Calculated properties

CdSnGeO4 (space group Pmc21) | r²SCAN | hole mass (harmonic mean over directions): 0.847 m_e
Ni2CuGa (space group P4/mmm), +4.5% shear, axes [110] and [001] | r²SCAN | density of states within about 0.2 eV of the Fermi level: 0.318 states/eV per atom | energy relative to the unstrained cell: 9.127 meV/atom | shear stress: 5.699 GPa
SiGe9 (space group I-4m2) | r²SCAN (remark: without LO-TO splitting) | highest zone-center phonon frequency: 398 cm⁻¹
CuAg2Sn (space group I4/mmm) | GGA-PBEsol (remark: without LO-TO splitting) | highest zone-center phonon frequency: 162 cm⁻¹
MgCdZn2S4 (space group I-42m), +1.5% uniaxial deformation along [110], cell otherwise fixed | r²SCAN | lowest optical phonon at the zone centre (negative if imaginary): 77.69 cm⁻¹ | mean electronic relative permittivity: 4.973 | long-wavelength refractive index (mean over directions): 2.230
Co2Al2Si (space group P-3m1), +2% uniaxial deformation along [0001], cell otherwise fixed | r²SCAN (remark: without LO-TO splitting) | highest zone-center phonon frequency: 383 cm⁻¹
VSiC2 (space group R3m) | r²SCAN | density: 3.920 g/cm³ | mean distance to the nearest neighbour: 1.905 Å | lattice constant a: 3.095 Å | lattice constant c: 15.79 Å | mean distance from the V site to its 4 nearest neighbours: 1.956 Å
MgPb5ZnTe7 (space group R3m) | MACE-MPA-0 (machine-learned potential) | formation energy: -0.36 eV per atom